We ran r2SCAN+U on InFe₃O₆ (Ia-3, No. 206) and found that its volume is 11.1 Å^3/atom.
We ran derived from AMSET without the carriers' screening of phonons (r2SCAN's bands fitted to HSE06's, with spin-orbit coupling), and from the phonons' Boltzmann equation (r2SCAN+rVV10) on rocksalt MgTe (temperature: 300) and found that its peak n-type ZT at 900 K with the lattice thermal conductivity scaled from 300 K is 0.56.